O + Mn system (two neutral atoms in free space), lowest electronic state found, head-on collision, by centre-of-mass energy by scalar-relativistic PBE0 (remark: not checked against measurements) → distance of closest approach r$_{0}$ at E = 1 eV 1.259 Å, distance of closest approach r$_{0}$ at E = 3 eV 1.214 Å, distance of closest approach r$_{0}$ at E = 10 eV 1.100 Å, distance of closest approach r$_{0}$ at E = 30 eV 0.929 Å, distance of closest approach r$_{0}$ at E = 100 eV 0.721 Å, distance of closest approach r$_{0}$ at E = 300 eV 0.550 Å
Rh + Pb system (two neutral atoms in free space), lowest electronic state found, head-on collision, by centre-of-mass energy by scalar-relativistic PBE0 (remark: not checked against measurements; lacks spin-orbit coupling, which matters here) → distance of closest approach r$_{0}$ at E = 1 eV 1.976 Å, distance of closest approach r$_{0}$ at E = 3 eV 1.895 Å, distance of closest approach r$_{0}$ at E = 10 eV 1.734 Å, distance of closest approach r$_{0}$ at E = 30 eV 1.529 Å, distance of closest approach r$_{0}$ at E = 100 eV 1.261 Å, distance of closest approach r$_{0}$ at E = 300 eV 1.005 Å
Cr + Co system (two neutral atoms in free space), lowest electronic state found, head-on collision, by centre-of-mass energy by scalar-relativistic Hartree-Fock (remark: not checked against measurements) → distance of closest approach r$_{0}$ at E = 3 eV 1.947 Å, distance of closest approach r$_{0}$ at E = 10 eV 1.547 Å, distance of closest approach r$_{0}$ at E = 30 eV 1.188 Å, distance of closest approach r$_{0}$ at E = 100 eV 0.912 Å, distance of closest approach r$_{0}$ at E = 300 eV 0.701 Å, distance of closest approach r$_{0}$ at E = 1000 eV 0.513 Å
Al + Pb system (two neutral atoms in free space), lowest electronic state found, head-on collision, by centre-of-mass energy by scalar-relativistic ωB97M-V (remark: not checked against measurements; lacks spin-orbit coupling, which matters here) → distance of closest approach r$_{0}$ at E = 1 eV 2.007 Å, distance of closest approach r$_{0}$ at E = 3 eV 1.869 Å, distance of closest approach r$_{0}$ at E = 10 eV 1.628 Å, distance of closest approach r$_{0}$ at E = 30 eV 1.360 Å, distance of closest approach r$_{0}$ at E = 100 eV 1.068 Å